* AlN, Fe_Al, charge -1, spin 2, about Cs symmetry, nucleus: N with 3 Al at 1.84 to 1.85 Å and 1 Fe at 2.04 Å, 2.04 Å from the atom with the most spin, mean of 2 alike: hybrid DFT (HSE06) ¹⁴N A-tensor eigenvalue of smallest magnitude 1.04 MHz, ¹⁴N principal hyperfine coupling constant (middle by magnitude) 1.66 MHz, largest-magnitude principal value of the ¹⁴N hyperfine tensor 2.69 MHz, part of the ¹⁴N hyperfine constant a_iso due to core-electron spin polarization -0.56 MHz
* cubic Y2O3, N_O–F_O pair, charge +1, spin 1/2, about C1 symmetry, nucleus: N with 4 Y at 2.31 to 2.48 Å, part of the defect and with the most spin: hybrid DFT (HSE06) ¹⁴N A-tensor eigenvalue of smallest magnitude -22.4 MHz, ¹⁴N principal hyperfine coupling constant (middle by magnitude) -22.9 MHz, largest-magnitude principal value of the ¹⁴N hyperfine tensor 84.9 MHz, part of the ¹⁴N hyperfine constant a_iso due to core-electron spin polarization -36.6 MHz